- InSn₂Br₅ (indium tin bromide) in Fmmm, Pb(In) center, 1/4 substitution: SOGGA (remark: doubtful) total magnetization of the cell 0.314 Bohr magnetons, maximum site-projected spin moment 0.029 Bohr magnetons
- Ca₂LaTaN₄ (calcium lanthanum tantalum nitride) in Pmn2₁, V(N)⁰ center (site 2 of 3), 32-atom supercell: PBEsol total magnetization of the cell 1 Bohr magnetons, maximum site-projected spin moment 0.076 Bohr magnetons
- MnLiPO₅ in P-1, Ge(P) center, 1/4 substitution: PBEsol total magnetization of the cell 1 Bohr magnetons, maximum site-projected spin moment 2.257 Bohr magnetons
- Sb₄S₃SeTe₂ in R3m, I(S) center (site 2 of 3), with 16.7% iodine: PBEsol+D3(BJ) (remark: doubtful) total magnetization of the cell 0.390 Bohr magnetons, maximum site-projected spin moment 0.054 Bohr magnetons
- Rb₃SbF₆ in R3, Hf(Sb) center, 1/4 substitution: AM05 (remark: doubtful) total magnetization of the cell 0.939 Bohr magnetons
- CsNa2TaS4 in I-42m, Cd substituting for Na, 1 in 8: PBEsol total magnetization of the cell 0.918 Bohr magnetons, maximum site-projected spin moment 0.134 Bohr magnetons
- NbAs₂ (niobium arsenide) in C2/m, Fe(As) center (8-fold site), 1/24 substitution: r2SCAN total magnetization of the cell 1 Bohr magnetons, maximum site-projected spin moment 2.851 Bohr magnetons
- V-W-Mo-Mn compound VWMoMn in F-43m, neutral antisite vanadium on the Mn sublattice, 32-atom supercell: PBEsol (remark: doubtful: the moment doesn't fit the electron count, so bands are partly filled on this k-mesh) total magnetization of the cell 0.652 Bohr magnetons, maximum site-projected spin moment 0.175 Bohr magnetons
- YMnCo4 in F-43m, neutral Co vacancy, 24-atom cell: r2SCAN (remark: doubtful) total magnetization of the cell 38.3 Bohr magnetons
- Sr-Hg-Pb compound Sr₄HgPb₂ in R-3m, Ga(Pb) center, 1/8 substitution: r2SCAN (remark: doubtful) total magnetization of the cell 1 Bohr magnetons
- MnSe in I-4m2, Fe substituting for Mn, 1 in 16: PBEsol total magnetization of the cell 1 Bohr magnetons, maximum site-projected spin moment 4.009 Bohr magnetons
- LiZnCl₃ (lithium zinc chloride), V(Li)⁰ center in a sheet, 40-atom supercell: r2SCAN total magnetization of the cell 1 Bohr magnetons, maximum site-projected spin moment 0.186 Bohr magnetons